cubic Sn5C3 [P-43m] by r2SCAN (remark: without LO-TO splitting) => highest optical phonon frequency at Γ 480 cm-1